compound  symmetry  system  functional  remark  result
CuAu-I Ga0.5Al0.5As  -  Mn_i center, an ordered alloy  DD-RSH-CAM  a lower state may be missing; a less sure level; less sure for a partly filled d or f shell; this method missed its lab check  transition level above valence band (+2/+1) 1.64 eV; transition level below conduction band (+2/+1) 0.37 eV
cubic BN (F-43m) with Si on 6.25% of the B sites (5.3×10²¹ cm⁻³)  -  periodic array of neutral dopants, at the undoped r2SCAN lattice, no spin-orbit coupling  TASK on r2SCAN geometries  the same calculation in HSE06 missed its lab check  optical effective mass of the electrons 0.439 m_e; unscreened plasma energy 4.09 eV
Ti2N  P42/mnm  anti-rutile-type structure  r2SCAN  -  Bader charge of Ti (on the site beside 3 N) 1.01 e; Bader charge of N (on the site beside 6 Ti) -2.02 e
additional iridium atom in the amorphous La2O3 matrix  -  charge +1, mean over cells  HSE06 on r2SCAN geometries  not checked against measurements; a learned potential made the glass; the glass settles at the lowest site, which raises the barrier  barrier to migrate 10 Å from its lowest site 4.13 eV